Compound  Space group  Theory  E_form [eV per atom]
Sc₂Pd₄ZnSn  R-3m  r2SCAN  -0.8